DFT results

Calculations on C8H4Cl2N2 (space group C2/c, no. 15) (under 4 GPa pressure) with LDA yield an electron band mass of 2.61 m₀.

Calculations on AlC2GeMo4 (space group P-6m2, no. 187) (biaxially strained by +1.2% in the (10-10) plane) with r2SCAN yield an electronic density of states near the Fermi level (within about 0.2 eV) of 0.551 states/eV per atom, a strain energy of 4.583 meV atom⁻¹ and a half-trace of the in-plane stress tensor (compression negative) of 4.494 GPa.

With r2SCAN, we obtain for Pb2HfO4 (space group I4/mmm) an average volume per atom of 15.4 A^3/atom.

Calculations on CmPd3 (space group Pm-3m, no. 221) with HSE12s yield an electronic density of states near the Fermi level (within about 0.4 eV) of 0.214 states/eV per atom and a maximum spin magnetic moment on a single atom of 6.880 μB.

With r2SCAN, we obtain for Al7Lu3 (space group Cmmm, no. 65) a ρ of 6.131 g/cm^3, an avg. NN distance rNN of 2.873 Å, a lattice parameter a of 4.172 Å, a cell length b of 22.66 Å, a lattice parameter c of 4.091 Å and a ⟨dNN⟩ (Al site, 12-fold coordination) of 3.008 Å.

Calculations on Y2InGa2As5 (space group I4mm) with MACE-MPA-0 (machine-learned potential) (remark: without LO-TO splitting) yield a highest-frequency Γ mode without LO–TO splitting of 210 cm-1.

With v2-sregTM, we obtain for Cl6HgMnNa2 (space group R3, no. 146) (spins antiparallel between neighbouring (10-11) planes) a magnetization M of 0.00 μ_B/atom.

Calculations on Cu2Nb (space group Cmcm, no. 63) (lattice fixed to that of VCu2) with r2SCAN yield an electronic density of states near the Fermi level (within about 0.4 eV) of 0.570 states/eV per atom.